Computed values

We ran HISS on the (100) facet of RbK2NbO4 (I-42m) (thickness t = 14.8 Å) and found that its valence band maximum below the vacuum level is 6.7 eV.
We ran hybrid DFT (HSE06) on a neutral Y vacancy (next to 4 Ni and 4 Ru) in Y4RuNi3 (P4/mmm) (32-atom cell, from the pure elements) (remark: doubtful: it includes the strain energy of another functional's geometry) and found that its formation enthalpy is 4.0 eV.
When the (101) surface of U3Si (I4/mcm) (7.3 Å film) is calculated with hybrid DFT (HSE06), the work function Φ is 3.4 eV.
When substitutional Mg on the Zn site in pyrite-type zinc peroxide (site fraction 1/16) is calculated with hybrid DFT (HSE06), the lattice parameter a is 4.882 Å, the average nearest-neighbor distance at the 6-coordinate dopant site is 2.088 Å and the lattice volume change on a per-atom basis is -0.191 %.
We ran EAM (force field) on the (11-20) facet of CoPtNi3 (R3m) (thickness t = 5.1 Å) and found that its surface formation energy is 2.3 J m-2.
We ran DFT (r2SCAN) on a neutral vacancy on the Cu sublattice in Hf2TiCu4Si4 (C2/m) (33-atom supercell, referenced to the pure elements) and found that its formation enthalpy is 0.6 eV.
We ran r2SCAN+D3(BJ) on substitutional Cl on the Br site in YbOBr (ytterbium oxybromide) (P4/nmm) (site fraction 1/8) and found that its lattice parameter a is 3.724 Å, its average nearest-neighbor distance at the 17-coordinate dopant site is 3.485 Å and its lattice volume change on a per-atom basis is -1.205 %.
When the (001) facet of Pt3Sn4 (C2/m) (thickness t = 10.8 Å) is calculated with HISS, the average DOS within approximately ±0.2 eV of the Fermi level is 0.385 states/eV per atom.
When a neutral vacancy on the Be sublattice (site 2 of 2) in C14 Be2W (P63/mmc) (supercell of 36 atoms, under tungsten-rich conditions) is calculated with rSCAN (remark: doubtful: it includes the strain energy of another functional's geometry), the formation enthalpy is 2.5 eV.
When the (11-20) facet of TaMoN2 (P-6m2) (thickness t = 4.3 Å) is calculated with DFT (r2SCAN), the average DOS within approximately ±0.2 eV of the Fermi level is 0.509 states/eV per atom.
We ran PET-OMat-S (machine-learned potential) on Ru2RhAl3 (P-3m1) and found that its mean atomic volume is 14 Å³/atom.
We ran N12 on the (100) surface of RhAu3Cu4 (C2/m) (8.0 Å film) (remark: doubtful) and found that its average DOS within approximately ±0.2 eV of the Fermi level is 0.454 states/eV per atom.